We ran r²SCAN on HSE06 geometries on O on N's site next to S on N's site in wurtzite AlN (P63mc) (charge +1, spin 1/2, about C1 symmetry, nucleus: Al with 4 N at 1.87 to 1.89 Å, 5.01 Å from the atom with the most spin) (remark: this charge is never the stable one) and found that its quadrupole coupling constant CQ(²⁷Al) is 1.55 MHz and its net unpaired spin inside the atomic Voronoi polyhedron is 0.012 electrons.